{"formula": "CsSc(SO4)2", "sg": "P-3, trigonal", "xc": "r²SCAN", "formation energy [eV/atom]": -2.23, "expt.": "CsSc(SO4)2 (trigonal, anhydrous alum type, P321): formation enthalpy = -619.4 kcal/mol (298 K, solution calorimetry)"}
{"formula": "Cs10Fe2O3Se5", "sg": "P-3m1, trigonal", "xc": "r2SCAN+rVV10", "formation energy [eV/atom]": -1.43}